Simulation summary

| Formula | Symmetry | Case | Theory | Volume [Å³/atom] |
|---|---|---|---|---|
| Si5C | P3m1 | -1.6% biaxial strain in the (0001) plane | HSE | 16.2 |